Computed values

orthorhombic MoCu$_{2}$O$_{4}$ in Fddd, no. 70 | r²SCAN | heat of formation -1.4 eV atom⁻¹
orthorhombic FeMnZr in Amm2, no. 38 | r²SCAN | V/N 16 Å^3/atom